* cubic Fr₂AgInCl₆ (Fm3̄m, cubic): r2SCAN (remark: doubtful) hole effective mass (harmonic mean over directions) 0.738 m₀
* orthorhombic MgGeAs₂ (Pna2₁, orthorhombic): rev-vdW-DF2 hole effective mass (harmonic mean over directions) 0.176 m₀
* orthorhombic InScAl₃Sb₅ (Imm2, orthorhombic): TM hole effective mass (harmonic mean over directions) 0.421 m₀
* monoclinic Sc₂InGaS₆ (Pm, monoclinic): rVV10 hole effective mass (harmonic mean over directions) 0.649 m₀, G_VRH 15.90 GPa, modulus of elasticity (Hill average) 40.33 GPa, max. Γ phonon freq. (computed cell) 371.2 cm-1, mixing enthalpy with respect to P21/m ScInS₃ and P21/m ScGaS₃ 7.877 meV per atom, Poisson's ratio (Hill) 0.269
* rhombohedral RbNa₂P (R3̄m, rhombohedral): r2SCAN hole effective mass (harmonic mean over directions) 0.401 m₀
* monoclinic CsAlTe₂ (C2, monoclinic): SOGGA hole effective mass (harmonic mean over directions) 0.929 m₀
* triclinic RbScC₂S₂O₄ (P1̄, triclinic): PBEsol hole effective mass (harmonic mean over directions) 1.462 m₀, G_VRH 13.45 GPa, modulus of elasticity (Hill average) 34.42 GPa, max. Γ phonon freq. (computed cell) 1440 cm-1, Poisson's ratio (Hill) 0.280, polycrystalline longitudinal sound velocity 4.098 km s⁻¹
* monoclinic BiInF₄ (C2/c, monoclinic): r2SCAN+SOC hole effective mass (harmonic mean over directions) 0.968 m₀
* rhombohedral SrLa₂TiO₆ (R3̄, rhombohedral): LDA hole effective mass (harmonic mean over directions) 1.558 m₀
* ScAgSSe (R3m): r2SCAN-L hole effective mass (harmonic mean over directions) 0.440 m₀
* tetragonal K₂MnCl₅Br (I4mm, tetragonal): r2SCAN (remark: doubtful) hole effective mass (harmonic mean over directions) 1.207 m₀
* monoclinic YGa₂AlN₄ (Pm, monoclinic): r2SCAN hole effective mass (harmonic mean over directions) 1.629 m₀